At the GGA-PBE level, MnSnBi (space group Fmmm, orthorhombic) (-1.5% equibiaxial strain in (010)) shows a distance from Mn to its farthest first-shell neighbor of 2.956 Å and a (010) out-of-plane strain of 1.131 %. According to GGA-PBEsol, TaWO4 (space group P-6m2, hexagonal) has a D(E) averaged from about 0.2 eV below to about 0.2 eV above E_F of 0.491 states/eV per atom. According to GGA-PBEsol, CoZnO2 (space group Cm, monoclinic) has an a of 11.87 Å, a length of lattice vector b of 3.207 Å, a c-axis length of 7.510 Å, a theoretical density of 5.631 g/cc, an average nearest-neighbour interatomic distance of 1.946 Å and an angle between the a and c axes of the conventional cell of 104.6 degrees. According to MACE-MPA-0 (machine-learned potential), CuIn3 (space group Immm, orthorhombic) has a volume per atom of 23 Å3/atom. At the GGA-PBEsol level, La2CoHfO6 (space group P4/mmm, tetragonal) shows a theoretical density of 8.197 g/cc, an average nearest-neighbour interatomic distance of 2.080 Å, an a of 3.975 Å, a c-axis length of 7.837 Å and an average distance from the Hf site to its 6 nearest neighbors of 2.003 Å. At the MACE-MPA-0 (machine-learned potential) level, ordered Sr0.5Ca0.5ZrO3 (space group Cmmm, orthorhombic) shows a lowest optical phonon frequency at Γ (imaginary shown as negative) of -115.8 1/cm. According to HSEsol, Li2CoSe2 (space group P-4m2) (remark: not the ground state) has a net magnetic moment μ of 0.6 μB per atom. At the revPBE+D3 level, GaAlO3 (space group Pm-3m, cubic) shows a D(E) averaged from about 0.2 eV below to about 0.2 eV above E_F of 0.420 states/eV per atom. According to PET-OMAD-S (machine-learned potential), ordered In0.8Al0.2Sb (space group Imm2, orthorhombic) (P = 1.5 GPa) has a volume per atom of 32 Å3/atom. According to GGA-PBEsol, LuYCu6 (space group R-3m, rhombohedral) (lattice fixed to that of LuYAg6) has a D(E) averaged from about 0.2 eV below to about 0.2 eV above E_F of 0.550 states/eV per atom. At the PBEsol+U level, YTiO3 (space group Pm-3m, cubic) (remark: doubtful: it includes the strain energy of another functional's geometry) shows a relative total energy (R-3c phase taken as zero) of 255.1 meV atom⁻¹. At the revTPSS level, Hf2GeSiO8 (space group Imm2) shows a volume per atom of 11 Å3/atom. At the GGA-PBE level, Al3BN4 (space group P-43m, cubic) (biaxially strained by +3.6% in the (001) plane, cell otherwise fixed) shows a mean high-frequency relative permittivity of 4.990, an orientationally averaged refractive index in the long-wavelength limit of 2.234 and a refractive index difference n_e − n_o of -0.002. At the WC level, magnesium silicon arsenide (space group R-3m, rhombohedral) (+3% equibiaxial strain in (0001)) shows a D(E) averaged from about 0.2 eV below to about 0.2 eV above E_F of 0.506 states/eV per atom and a mean carrier speed at the Fermi energy of 5.645 10⁵ m/s. According to GW (G₀W₀@PBE), Na3Cl2Br (space group P-6m2, hexagonal) (+3% equibiaxial strain in (0001)) has a calculated energy band gap of 6.5 eV. At the revPBE level, LaSb5O12 (space group R-3m, rhombohedral) (+1.2% equibiaxial strain in (0001)) (remark: doubtful) shows a hole effective mass (harmonic mean over directions) of 2.626 m_0. At the LDA level, Cd2MnTe3 (space group Cm, monoclinic) shows a hole effective mass (harmonic mean over directions) of 0.283 m_0 and a largest local magnetic moment (spin contribution) of 4.556 μB. According to r²SCAN, GaSbP2 (space group P-4m2) (at 1.5 GPa) has a volume per atom of 24 Å3/atom. At the MACE-MPA-0+D3(BJ) (machine-learned potential) level, LuYAl2O6 (space group Imm2, orthorhombic) (lattice fixed to that of LaYAl2O6) (remark: without LO-TO splitting) shows a highest-frequency Γ mode without LO–TO splitting of 701 1/cm. At the HSE level, a nanosheet of ordered In0.5Ga0.5S0.5Se0.5 shows a calculated E_g (direct) of 3.018 eV. According to GGA-PBEsol, BaAg2ZrTe4 (space group Cmm2) (remark: without LO-TO splitting) has a highest-frequency Γ mode without LO–TO splitting of 245 1/cm. At the LDA level, ordered InTe0.25Se0.5S0.25 (space group R3m, rhombohedral) shows a lowest optical phonon frequency at Γ (imaginary shown as negative) of 22.13 1/cm. According to optB88-vdW, LiMgZnMn3O8 (space group R3m, rhombohedral) (-2.25% equibiaxial strain in (0001)) has a net magnetic moment μ of 0.6 μB per atom. At the PBE+D3(BJ) level, TlSbO2 (space group P4mm, tetragonal) shows an elastic stiffness constant C13 of 17.78 GPa, an elastic stiffness constant C33 of 31.31 GPa, an elastic stiffness constant C44 of 22.83 GPa and a Hill-averaged Poisson ratio of 0.238.